[DFT-r2SCAN] Ta6CrRu [I4/mmm, no. 139]: Re(ε) at 633 nm = -0.12, imaginary part of the dielectric function at 633 nm = 24